The point defect Cu_Ni in nickel monoaluminide (space group P4/mmm) (-1% (001) epitaxial strain, dopant fraction 1/16) was studied in PET-OMat-S (machine-learned potential), where its substitution energy E_sub equals 0.8 eV.
The neutral point defect V_Fe in C15 ZrFe₂ (space group Fd3̄m) (Zr-rich limit, 24-atom supercell) was studied in DFT-PBEsol, where its ΔEf equals 2.4 eV.
Within DFT-PBEsol, TiTaGe₂Si₂ (space group C2) is found to have a DOS near EF (about ±0.4 eV) of 0.324 states/eV per atom.
Within DFT-PBE, the (101̄1) facet of CoAl₄ (space group R3̄m) (7.3 Å thick) is found to have a work function of 4.3 eV.
CuIr₃ (space group Pm3̄m) was studied in DFT-PBEsol, where its mixing enthalpy (reference states: Ir and Cu, both in space group Fm3̄m) equals 233.9 meV per atom, its isotropic Poisson ratio (VRH) equals 0.321, its longitudinal acoustic velocity (polycrystalline average) equals 5.037 km/s, its transverse elastic wave velocity in the polycrystal equals 2.586 km/s and its θD^el equals 361.2 K.
Within DFT-PBEsol, the (010) surface of FeNiB2 (space group P21/m) (4.5 Å film) (remark: doubtful) is found to have a γ_surf of 3.3 J m-2.
Within rVV10, a sheet of TiFeI6 (space group R3) (1 layer) is found to have an ionization potential (IP) of 5.3 eV.
Within DFT-PBE, a 2D form of Hf₃ZrSSe₇ (space group Cm) (1 monolayer) is found to have an effective mass of electrons of 0.30 m_e.
Within DFT-PBEsol, a (001) thin film of muriate of potash (with a thickness of about 12 Å) is found to have a theoretical Eg^dir of 5.040 eV.
A 2D form of HfSTe (space group P3m1) (5L) was studied in PBE+D3(BJ), where its average nearest-neighbor distance equals 2.651 Å, its thickness excluding van der Waals radii equals 28.21 Å and its average interlayer spacing equals 6.245 Å.
Within DFT-PBE, the (010) facet of W₃GeSi₅ (space group Fmm2) (6.9 Å thick) is found to have a work function of 4.3 eV.
Within DFT-PBE, the (101) facet of C16 Al₂Cu (3.8 Å thick) is found to have an average nearest-neighbor distance of 2.485 Å, an extent of the slab's atomic coordinates along the surface normal of 2.311 Å and a minimum interatomic distance of 2.464 Å.
Pb2TeS (space group P4/mmm) was studied in DFT-PBEsol, where its θD^el equals 201.4 K.
Within DFT (LDA), the (10-10) surface of wurtzite InP (space group P63mc) (14.3 Å film) is found to have an average nearest-neighbor distance of 2.489 Å, an extent of the slab's atomic coordinates along the surface normal of 12.37 Å and a minimum interatomic distance of 2.422 Å.
Within SevenNet-0 (machine-learned potential), Ca2LiAl3 (space group C2/m) is found to have a volume per atom of 22 Å³ per atom.
Within DFT-HSE06, the (11-20) surface of TiSiC2 (space group P3m1) (6.5 Å film) is found to have a conduction band minimum below the vacuum level of 3.0 eV.